Calculated properties

bare (0001) face of ruthenium, tricarbonyl(trimethylenemethane)ruthenium adsorbed, slab cell with a surface area of 1.01 nm² by transition-state theory on rev-vdW-DF2//r2SCAN+rVV10 (remark: this method missed its lab check on desorption; the adsorbed molecule has a nearly broken bond) => Arrhenius activation energy of molecular desorption (250 °C) 3.66 eV, log10 of the rate constant of molecular desorption in s⁻¹ (150 °C) -24.7, log10 of the rate constant of molecular desorption in s⁻¹ (250 °C) -16.3, log10 of the rate constant of molecular desorption in s⁻¹ (350 °C) -10.7, log10 of the rate constant of molecular desorption in s⁻¹ (450 °C) -6.7
amorphous HfO<sub>2</sub> surface with an OH density of 6.7 nm⁻², reaction O-H* + Hf(MeCp)2Me(OMe) → O-Hf(MeCp)2Me* + MeOH (Hf(MeCp)2Me(OMe) = methoxo(methyl)bis(methylcyclopentadienyl)hafnium) at a full inhibitor layer of trimethoxy(propyl)silane (bound by Si(nPr)(OMe)3 + H* → SiC5H13O2* + CH4O; 2.5 per nm²), slab cell with a surface area of 1.19 nm² by optB88-vdW//r2SCAN+rVV10 (remark: not checked against measurements; a structure isn't fully relaxed; from a constrained structure, not a true saddle; one patch of a glass that a learned potential made) => transition-state energy (relative to the separated reactants) 3.76 eV, activation barrier (from the adsorbed state) 4.85 eV, shift of the transition-state energy by the inhibitor (inhibited less uninhibited surface, each at its best site) 4.53 eV
CH<sub>3</sub>C(CH<sub>2</sub>)NCCHN adsorbate on the Co/Si-terminated CoSi(100) facet by optB88-vdW//rev-vdW-DF2 (remark: the same calculation in rev-vdW-DF2 missed its lab check) => formation energy (against CH4(g), NH3(g) and H2(g)) 5.62 eV
the reaction TaI5* → TaI4* + I* on Al-terminated Al3Ta(110) by r2SCAN+rVV10//rev-vdW-DF2 (remark: this method puts whole depositions too far uphill) => reaction energy (each species adsorbed separately) -1.22 eV
C1 Si1 (P6<sub>3</sub>mc), 4H phase, compressed in the [10-10] direction, lateral and shear stresses relaxed by RPBE (remark: not checked against measurements) => ideal compressive strength (first peak of the true stress) 66.9 GPa, engineering compressive strain at the peak stress 16.8 %
Ir3 Si4 (Pnma) by rev-vdW-DF2 (remark: not checked against measurements) => harmonic free energy of formation at 200 °C -0.613 eV/atom, harmonic free energy of formation at 300 °C -0.612 eV/atom, harmonic free energy of formation at 400 °C -0.612 eV/atom
gas-phase ligand exchange between Rh(CH<sub>2</sub>CHCH<sub>2</sub>)<sub>3</sub> and AlI<sub>3</sub> to form Rh(CH<sub>2</sub>CHCH<sub>2</sub>)<sub>2</sub>I and Al(CH<sub>2</sub>CHCH<sub>2</sub>)I<sub>2</sub> by ωB97M-V//ωB97X-D3(BJ) => Eckart tunneling factor at the highest transition state (100 °C) 1, Eckart tunneling factor at the highest transition state (200 °C) 1, Eckart tunneling factor at the highest transition state (300 °C) 1, Eckart tunneling factor at the highest transition state (400 °C) 1
an adatom of F on free-standing monolayer 2H-WSe2 by rev-vdW-DF2 (remark: not checked against measurements) => binding energy of the free neutral atom to the sheet (positive if bound) 1.92 eV
zinc blende AlN doped with 12.5% B on the cation sites, fully relaxed Al<sub>42</sub>B<sub>6</sub>N<sub>48</sub> supercell, one special quasi-random structure by LDA (remark: not checked against measurements) => energy relative to the wurtzite phase 36.7 meV per formula unit
amorphous InGaZnO_x (In/Ga/Zn molar ratio 2/1/1), O atom (bonded to 2 In and 1 Ga; to 2 In, 1 Ga and 1 Zn without the defect; 3.11 Å from the defect) at an O vacancy holding one H (charge -1; as H on metal; the missing O was bonded to 2 Ga and 1 Zn; nearest metals Ga at 1.7 Å, Ga at 1.9 Å, Zn at 2.4 Å, Ga at 2.6 Å and Ga at 3.7 Å) by r²SCAN (remark: not checked against measurements; a learned potential made the glass; the structure isn't a minimum in HSE06; metals trap two of the electrons, and in HSE06 such forms are almost never as stable as charge +1; without the cell's charged background, about 0.2 eV higher per unit of positive charge; with the core hole its sign may differ) => initial-state O 1s binding-energy shift (relative to its element's mean in the defect-free film) -0.03 eV, initial-state O 1s binding-energy shift (relative to the same atom without the defect) -0.29 eV
amorphous InGaZnO_x (In/Ga/Zn molar ratio 3/1/2), O atom (bonded to 2 In, 1 Ga and 1 Zn; to 2 In and 1 Ga without the defect; 2.41 Å from the defect) at an O vacancy holding one H (charge -1; as H on metal; the missing O was bonded to 2 In, 1 Ga and 1 Zn; nearest metals Ga at 1.9 Å, Zn at 1.9 Å, In at 2.1 Å, In at 2.3 Å and In at 3.7 Å) by HSE06 on r2SCAN geometries (remark: such values missed their lab check; a learned potential made the glass; metals trap two of the electrons, and in HSE06 such forms are almost never as stable as charge +1) => quadrupole coupling C_Q of ¹⁷O 4.12 MHz
O-doped wurtzite Al<sub>0.75</sub>Sc<sub>0.25</sub>N with O on 6.25% of anion sites and charge-compensating vacancies on 2.08% of cation sites, (0001) film, ε<sub>xx</sub> = ε<sub>yy</sub> = +3%, single SQS cell (Al<sub>35</sub>Sc<sub>12</sub>N<sub>45</sub>O<sub>3</sub>) by r2SCAN+rVV10 => mean Born effective charge of Al (perpendicular to c) 2.62 e, mean Born effective charge of Al (along c) 2.78 e, mean Born effective charge of Sc (perpendicular to c) 2.98 e, mean Born effective charge of Sc (along c) 3.36 e, mean Born effective charge of N (perpendicular to c) -2.69 e, mean Born effective charge of N (along c) -2.86 e
a-SiO<sub>2</sub> (4.1 OH/nm²), band of the bend of OH bonded to Si (mixed with the torsion of OH bonded to Si; the 3rd highest in wavenumber of 3 such; one mode per cell) at the reacting site after the step O-H* + SiMe2(NMe2)2 → O-SiMe(NMe2)2* + CH4, A<sub>cell</sub> = 1.5 nm² by r2SCAN+rVV10 (remark: not checked against measurements; one small patch, and a learned potential made the glass; the product may have lower forms) => infrared intensity (per cell, field normal to the surface) 4.6 km/mol
gaseous SiH2(PMe3), name: dihydrido(trimethylphosphine)silicon by PBE0-D3(BJ)//ωB97X-D3(BJ) (remark: not checked against measurements) => vertical ionization energy 7.21 eV, adiabatic ionization energy 6.51 eV
a free-standing (001) film of 6 cation layers cut from θ (C2/m) Al2O3, indexed on a 11.8 × 2.9 × 5.6 Å cell, 2×1 cell, with 2 × (O replaced by 2 F) on each face per 34 Å² cell by r2SCAN+rVV10 (remark: not checked against measurements) => effective coordination number in cation layer 1 (counted from the surface, mean of both faces) 4.7, effective coordination number in cation layer 2 (counted from the surface, mean of both faces) 4.9, effective coordination number in cation layer 3 (counted from the surface, mean of both faces) 4.9
bare (110) face of tungsten, reaction BuSH → C4H9* + S* + H* (in which further bonds part too; BuSH = butanethiol), slab cell with a surface area of 1.13 nm² by optB88-vdW//r2SCAN+rVV10 (remark: not checked against measurements; other bonds change too) => reaction energy (from the separated reactants to the adsorbed products, with the surface annealed) -4.66 eV
β-Si3N4(0001) with 6.0 OH and 6.0 NH per nm², etch step (*N)2(*NH)SiF + HCl(g) → (*N)2SiClF···*NH2 (HCl adding across the Si-N back bond (to *NH)), 1.50 nm² cell by r2SCAN+rVV10 (remark: the surface is metastable, as it has a lower form) => change in the cell's outward dipole (with the products adsorbed, from the surface before the step) -0.08 e Å
gaseous MnCpF, name: (cyclopentadienyl)fluoromanganese by ωB97M-V//ωB97X-D3(BJ) (remark: not checked against measurements) => adiabatic ionization energy 8.21 eV, vertical electron affinity 0.29 eV
reaction [Cu(C<sub>3</sub>H<sub>4</sub>N<sub>2</sub>)(H<sub>2</sub>O)<sub>3</sub>]⁺ ⇌ [Cu(C<sub>3</sub>H<sub>4</sub>N<sub>2</sub>)(OH)] + 2 H<sub>2</sub>O + H⁺ in aqueous solution, ligand, in any protonation state: pyrazole by r2SCAN-D4/SMD//B3LYP-D4 with 12 explicit outer waters (remark: the same calculation in ωB97M-V/SMD missed its lab check; the method's mean absolute error on like measurements is 2.6 log units) => pKa at 25 °C 8.1
gas-phase reaction Li(iPr-amd) → Li + iPr-amd, iPr-amd: N,N'-diisopropylacetamidinato by PBE0-D3(BJ) => Li-N distance to the leaving ligand in the reactant 1.873 Å, total Wiberg-Mayer bond order to the leaving ligand 0.33, Bader charge on the leaving ligand in the reactant -0.91 e, electronic dissociation energy to unrelaxed fragments 383 kJ/mol
amorphous InGaZnO4 with 6.9 OH per nm², reaction MoO2Cl2 → MoO2Cl* + Cl* at a full inhibitor layer of (dimethylamino)trimethylsilane (bound by SiMe3(NMe2) + H* → SiC3H9* + C2H7N; 3.4 per nm²), less one molecule per cell,, 1.16 nm² cell, gas at 10 Pa by transition-state theory on rev-vdW-DF2//r2SCAN+rVV10 (remark: not checked against measurements; one patch of a glass that a learned potential made; the slab has a lower form; with estimated vibrations) => log10 of the forward rate per site in s⁻¹, ignoring the reverse reaction (400 °C) 4.2
the gas-phase oxidative addition Ru(CO)3 + CH4 → RuH(CH3)(CO)3 by PW6B95-D3(BJ)//ωB97X-D3(BJ) (remark: the same calculation in ωB97M-V missed its lab check on transition metals' reaction enthalpies) => reaction enthalpy at 298 K -46.4 kJ/mol
isolated Cr⁰–Hf⁰ atom pair, pair energy minus the sum of the isolated-atom energies, lowest state found by scalar-relativistic MP2 (remark: not checked against measurements; lacks spin-orbit coupling, which matters here; far from CCSD(T), as second order isn't enough) => interaction energy (1.2 Å apart) 34.75 eV, interaction energy (1.3 Å apart) 16.64 eV, interaction energy (1.4 Å apart) 5.576 eV
gas-phase reaction Ir(EtCp)(C2H4)2 → Ir(EtCp)(C2H4) + C2H4 by a collision-limit estimate on ωB97M-V//PBE0-D3(BJ) (remark: not checked against measurements) => log10 of an upper bound on the high-pressure rate constant in s⁻¹ (200 °C) -3.0, log10 of an upper bound on the high-pressure rate constant in s⁻¹ (300 °C) 0.8, log10 of an upper bound on the high-pressure rate constant in s⁻¹ (400 °C) 3.4
bixbyite In<sub>2</sub>O<sub>3</sub> (Ia-3), Cu dopant on an In site (Cu<sub>In</sub>), charge -1, spin 1/2, on the In site with 6 O at a mean 2.19 Å, about C2 symmetry, nucleus: Cu with 4 O at 1.99 to 2.17 Å, part of the defect and with the most spin by HSE06 (remark: transition-metal guests' couplings missed their lab check; much of the isotropic part may be the PAW potential's error; the orbital term is left out, and may be large) => principal ⁶³Cu hyperfine value (smallest in size) -13.0 MHz, principal ⁶³Cu hyperfine value (middle in size) -16.6 MHz, principal ⁶³Cu hyperfine value (largest in size) -891 MHz, core-polarization part of the isotropic ⁶³Cu hyperfine coupling -240 MHz
BuSH adsorbed on bare anatase TiO2(101), non-dissociative adsorption, θ = 0.86 nm⁻² by RPBE-D3//r2SCAN+rVV10 (remark: not checked against measurements) => adsorption energy (negative if bound) -1.06 eV
SiH2Cl2 adsorbed on AlN(0001), with NH2 on three in four of the top Al atoms and NH3 on the rest, coverage 1.00 per nm², intact by HSE06-D3//r2SCAN+rVV10 (remark: not checked against measurements; the slab has an unscreened polarization field) => adsorption energy (negative if bound) -0.42 eV
ordered Ge<sub>0.25</sub>Si<sub>0.75</sub> (P-4m2), H dopant on a Ge site (H<sub>Ge</sub>), ordered alloy by r²SCAN => distance from the H atom to its nearest neighbour, Si (charge 0) 1.49 Å, displacement of the H atom from the lattice site (charge 0) 1.06 Å, distance from the H atom to its nearest neighbour, Si (charge -1) 1.47 Å, displacement of the H atom from the lattice site (charge -1) 1.10 Å
tetragonal (P42/nmc) Hf0.5Zr0.5O2 with Mg on 3.12% of the cation sites and compensating vacancies on 1.56% of the O sites, clamped to the polar phase's (111) plane at -3% biaxial strain, in its own lowest orientation, one quasi-random Zr16Hf15MgO63 cell by r²SCAN (remark: the same calculation in r2SCAN+rVV10 missed its lab check; the tetragonal cell is distorted, and is tetragonal only on average) => energy relative to the polar Pca21 film -24.0 meV per formula unit
gas-phase ion-pair formation e⁻ + SnCp2 → SnCp⁺ + Cp⁻ + e⁻ by r2SCAN-D4//ωB97X-D3(BJ) (remark: not checked against measurements) => thermochemical threshold energy at 0 K 6.13 eV
asymmetric Σ9[1-10](111)/(-1-15) tilt GB of an fcc Ir bicrystal by RPBE (remark: not checked against measurements) => work of separation 3.40 J/m²
gaseous C2F⁻, singlet, anion of: fluoroethynyl radical by ωB97X-D3(BJ) => zero-point energy 0.231 eV